Simulation summary

At the SevenNet-l3i5 (machine-learned potential) level, Cd substituting for Ta in MgTa2O6 in P42/mnm (1 in 8) shows a substitutional energy of 11.40 eV.
According to PBEsol, a silver-on-iridium substitution (Ag_Ir) in A15 Cr3Ir (1/8 substitution) has a substitutional energy of 2.59 eV.
According to MACE-MPA-0 (machine-learned potential), a nickel-on-cobalt substitution (Ni_Co) in Heusler AlCo2Nb (1/16 substitution) has a substitutional energy of 0.05 eV.
According to HSE06, an oxygen-on-carbon substitution (O_C) in CMgScZr2 in P4/mmm, no. 123 (1/6 substitution) has a substitutional energy of -3.89 eV.
At the MACE-MPA-0 (machine-learned potential) level, a selenium-on-oxygen substitution (Se_O) (site 1 of 4) in CaGa4O7 in C2/c, no. 15 (1/14 substitution) shows a substitutional energy of 4.13 eV.
At the LDA level, a platinum-on-palladium substitution (Pt_Pd) in O6Pd2Zr in P-31m, no. 162 (1/6 substitution) (remark: doubtful: it includes the strain energy of another functional's geometry) shows a substitutional energy of -0.36 eV.
At the PBEsol level, Hf substituting for Ta in TaRhAl2 in P4/mmm (1 in 8) shows a substitutional energy of -0.41 eV.
At the BLYP level, a ruthenium-on-iron substitution (Ru_Fe) in FePtSb2Zr2 in I-42d, no. 122 (1/4 substitution) (remark: doubtful: it includes the strain energy of another functional's geometry) shows a substitutional energy of -0.76 eV.
At the vdW-DF3-opt1 level, Cd substituting for Au in RhNiAuIn in F-43m (1 in 8) (remark: doubtful: it includes the strain energy of another functional's geometry) shows a substitutional energy of -0.27 eV.
At the r2SCAN+rVV10 level, an aluminum-on-cobalt substitution (Al_Co) in AuCo4Zr in F-43m, no. 216 (1/16 substitution) shows a substitutional energy of -0.82 eV.
At the optB88-vdW level, an antimony-on-tellurium substitution (Sb_Te) (next to 4 Cd) in Cd3Hg2Se2Te3 in Cm, no. 8 (1/9 substitution) shows a substitutional energy of 1.61 eV.
At the HSE06 level, a boron-on-carbon substitution (B_C) (next to 3 Mo and 3 Ti) in C2Mo3N2Ti5 in C2, no. 5 (1/6 substitution) shows a substitutional energy of 0.59 eV.